According to TASK, a Ge vacancy near the interface of pseudomorphic Si0.75Ge0.25 on Si(001) (7.6 Å into the Si0.75Ge0.25 from interface 1, at a site bonded to 2 Ge + 2 Si) (remark: one site in one model; shallow levels aren't counted; a nearby site is lower; a lower state of another sort isn't counted) has a thermodynamically stable charge state for E_F at the Si₀.₇₅Ge₀.₂₅ valence band maximum of 0.00 e and a stable defect charge state at E_F = E_C of Si₀.₇₅Ge₀.₂₅ of -2 e.
At the HSE06 hybrid DFT level, a dangling bond on a Si atom back-bonded to two Si atoms and one Ge atom near the interface of nitrided SiO₂ with Si₀.₇₅Ge₀.₂₅(110) pseudomorphically strained to Si (at a depth of 1.0 Å in the Si₀.₇₅Ge₀.₂₅ from interface 2) (remark: one site in one model; shallow levels aren't counted) shows a thermodynamically stable charge state for E_F at the Si₀.₇₅Ge₀.₂₅ valence band maximum of 0.00 e and a stable defect charge state at E_F = E_C of Si₀.₇₅Ge₀.₂₅ of -1 e.